Simulation summary

Within DD-PBE0 on HSE06 geometries, tellurium incorporated on the oxygen sublattice in monoclinic hafnia [#14] (charge +1, spin 1/2, on the O site with 3 Hf at a mean 2.08 Å, about C1 symmetry, nucleus: Hf with 6 O at 2.02 to 2.29 Å and 1 Te at 2.68 Å, 2.68 Å from the atom with the most spin) (remark: this charge is never the stable one) is found to have a Voronoi spin population of the atom of 0.102 electrons.
A defect pair of sulfur at a substitutional site and zinc at a substitutional site in c-silicon (charge +1, spin 1/2, about Cs symmetry, nucleus: Si with 4 Si at 2.35 to 2.37 Å, 2.36 Å from the atom with the most spin, mean of 2 alike) was studied in PBEsol on HSE06 geometries (remark: probably depends on the cell's size), where its Voronoi spin population of the atom equals 0.030 electrons.
Within DFT-HSE06, a defect pair of chlorine incorporated on the carbon sublattice and phosphorus incorporated on the silicon sublattice in 4H-silicon carbide [#186] (4H polytype, charge +1, spin 1/2, on the hexagonal site of C and the hexagonal site of Si, about Cs symmetry, nucleus: Si with 3 C at 1.83 Å and 1 Cl at 2.46 Å, with the most spin) is found to have a Voronoi spin population of the atom of 0.304 electrons, a s-orbital spin population in the atom's PAW sphere of 0.013 electrons, a p-projected spin magnetization within the atom's PAW sphere of 0.128 electrons and a d-orbital spin population in the atom's PAW sphere of 0.013 electrons.